Ti$_2$TcAg [No. 123] was studied in isotropic Eliashberg theory in PBEsol, where its superconducting temperature by isotropic Eliashberg theory equals 1.9 K.

PtCd$_3$ [No. 139] was studied in isotropic Eliashberg theory in PBEsol, where its superconducting temperature by isotropic Eliashberg theory equals 0.0 K.

SrPaN2 [P63/mmc] was studied in isotropic Eliashberg theory in PBEsol, where its superconducting temperature by isotropic Eliashberg theory equals 0.0 K.

Within isotropic Eliashberg theory in PBEsol, CaAcTl$_2$ [No. 225] is found to have a superconducting temperature by isotropic Eliashberg theory of 2.2 K.

When RhTe2 (pyrite type, Pa-3) is measured, the superconducting temperature is 1.51 K (low-temperature modification). 1T-rhodium ditelluride was studied in isotropic Eliashberg theory in PBEsol, where its superconducting temperature by isotropic Eliashberg theory equals 2.8 K.

ScAlC [No. 63] was studied in isotropic Eliashberg theory in PBEsol, where its superconducting temperature by isotropic Eliashberg theory equals 0.0 K.

Within isotropic Eliashberg theory in PBEsol, AgAu [No. 187] is found to have a superconducting temperature by isotropic Eliashberg theory of 0.0 K.

Within isotropic Eliashberg theory in PBEsol, LiCuAs [P4/nmm] is found to have a superconducting temperature by isotropic Eliashberg theory of 0.0 K.

Within isotropic Eliashberg theory in PBEsol, Li$_4$GaGe$_3$ [No. 123] is found to have a superconducting temperature by isotropic Eliashberg theory of 3.1 K.

K$_2$Hg$_7$ [No. 164] was studied in isotropic Eliashberg theory in PBEsol, where its superconducting temperature by isotropic Eliashberg theory equals 1.2 K.

Experiment gives HfN (Fm-3m) a superconducting temperature of 6.6 K (cubic, powder). rock-salt hafnium mononitride [No. 225] was studied in isotropic Eliashberg theory in PBEsol, where its superconducting temperature by isotropic Eliashberg theory equals 7.2 K.

Within isotropic Eliashberg theory in PBEsol, LaCuGa$_3$ [No. 107] is found to have a superconducting temperature by isotropic Eliashberg theory of 0.1 K.

Ta$_4$Cu$_3$ [No. 191] was studied in isotropic Eliashberg theory in PBEsol, where its superconducting temperature by isotropic Eliashberg theory equals 1.6 K.

Within isotropic Eliashberg theory in PBEsol, AcAgBi$_2$ [No. 129] is found to have a superconducting temperature by isotropic Eliashberg theory of 0.3 K.

MgZrHg6 [Fm-3m] was studied in isotropic Eliashberg theory in PBEsol, where its superconducting temperature by isotropic Eliashberg theory equals 1.0 K.

Within isotropic Eliashberg theory in PBEsol, Ti$_3$Nb$_3$HgIn [No. 146] is found to have a superconducting temperature by isotropic Eliashberg theory of 13.6 K.

Within isotropic Eliashberg theory in PBEsol, GaAl [P63/mmc] is found to have a superconducting temperature by isotropic Eliashberg theory of 4.2 K.

Zr$_6$ReBi$_2$ [No. 189] was studied in isotropic Eliashberg theory in PBEsol, where its superconducting temperature by isotropic Eliashberg theory equals 14.1 K.

Within isotropic Eliashberg theory in PBEsol, Sr$_2$InGe$_2$ [No. 127] is found to have a superconducting temperature by isotropic Eliashberg theory of 4.2 K.

LaTh$_2$ [No. 129] was studied in isotropic Eliashberg theory in PBEsol, where its superconducting temperature by isotropic Eliashberg theory equals 2.5 K.

As measured, MoRh (A3, P63/mmc) has a superconducting temperature of 1.97 K. Within isotropic Eliashberg theory in PBEsol, B19 MoRh [No. 51] is found to have a superconducting temperature by isotropic Eliashberg theory of 1.6 K.

Within isotropic Eliashberg theory in r2SCAN, TaNb2Ge [P42/mmc] is found to have a superconducting temperature by isotropic Eliashberg theory of 17.7 K.

BeScBr [P-3m1] was studied in isotropic Eliashberg theory in PBEsol, where its superconducting temperature by isotropic Eliashberg theory equals 1.3 K.

Within isotropic Eliashberg theory in PBEsol, LuHfAu$_4$ [No. 123] is found to have a superconducting temperature by isotropic Eliashberg theory of 0.0 K.